First-principles data

O vacancy in the vicinity of the a-In3GaZn2O8/a-Al2O3 interface, within a-Al2O3, 3.2 Å beyond interface 2, first shell of 3 Al by HSE (remark: one site in one model; one charge is only metastable; this method missed its lab check) → Et − Ev (+1/0), a-In3GaZn2O8 2.77 eV, E_CBM(a-In3GaZn2O8) − ε(+1/0) -0.51 eV, Et − Ev (+1/0), a-Al2O3 3.13 eV, E_CBM(a-Al2O3) − ε(+1/0) 2.31 eV
O vacancy in the vicinity of the a-In3GaZn2O8/a-HfO2 interface, 2.8 Å from interface 2 in a-In3GaZn2O8, coordinated by 3 In and 1 Zn by HISS (remark: one site in one model; a metastable level in HSE06; the glass itself may hold the carrier; the same calculation in HSE06 missed its lab check) → Et − Ev (+1/0), a-In3GaZn2O8 2.71 eV